{"formula": "HgCd₂STe₂", "sg": "Imm2, #44", "case": "(010)-oriented surface, 4.5 Å thick", "xc": "DFT (r2SCAN)", "mean distance to the nearest neighbour [Å]": 2.628, "distance between the film's outermost nuclei [Å]": 3.628, "shortest distance between two atoms [Å]": 2.461}
{"formula": "IrMo₃O₈", "sg": "P2/m, #10", "xc": "MS2", "density of states within about 0.4 eV of the Fermi level [states/eV per atom]": 0.244, "spin polarisation near the Fermi level [%]": 89.07, "largest spin moment on one atom [μB]": 1.778}
{"formula": "ordered Hf₀.₅Ti₀.₅Si₂", "sg": "F222, #22", "case": "(110)-oriented surface, 8.5 Å thick", "xc": "DFT (PBE)", "density of states within about 0.2 eV of the Fermi level [states/eV per atom]": 0.585}
{"formula": "B2 RhMn", "case": "(110)-oriented surface, 12.7 Å thick", "xc": "PET-OMat-S (machine-learned potential)", "surface energy [J/m2]": 1.94}
{"formula": "Pt", "sg": "Fm-3m", "xc": "SCAN", "density of states within about 0.4 eV of the Fermi level [states/eV per atom]": 1.391}
{"formula": "Zr3TaSe8", "sg": "P2/m", "case": "sheet, 1 layer", "xc": "PBE+D3(BJ)", "mean distance to the nearest neighbour [Å]": 2.646, "height between the outermost atoms [Å]": 3.280, "lattice constant a [Å]": 3.662, "lattice constant b [Å]": 12.71}
{"formula": "SrRuO3", "sg": "I4/mcm", "case": "N substituting for O (6-fold site), 16.7% N", "xc": "hybrid DFT (HSE06)", "net spin moment of the cell [μB]": 1, "largest spin moment on one atom [μB]": 0.372}
{"formula": "GaInAsBi", "sg": "R3m", "case": "(11-20) surface, 6.7 Å film", "xc": "DFT (PBEsol)", "remark": "doubtful: it includes the strain energy of another functional's geometry", "surface energy [J/m2]": 0.50}